Simulation summary

[hybrid DFT (HSE06)] HfO2 on SiO2/Si(001), O atom (bonded to 1 Si at 1.61 Å and 1 Hf at 2.01 Å with an angle of 141°; 0.1 Å into the amorphous SiO2 from the SiO2/HfO2 interface nearest the channel's lower face) in a stack (remark: one small model of the interface): intrinsic-atomic-orbital (IAO) charge of O (ground state) = -0.88 e